First-principles data

ReTe₂ (space group P1̄), Cuᵢ center by the study of a defect (r²SCAN+rVV10, against HSE06's band edges) -> defect formation enthalpy at mid-gap EF under the growth conditions most favourable to the defect 1.10 eV, interstitial formation energy at mid-gap (elemental reference) 1.10 eV
PdGe64 (space group R-3m), interstitial Br by the study of a defect (r²SCAN, against HSE06's band edges) -> defect formation enthalpy at mid-gap EF under the growth conditions most favourable to the defect 3.56 eV, interstitial formation energy at mid-gap (elemental reference) 2.48 eV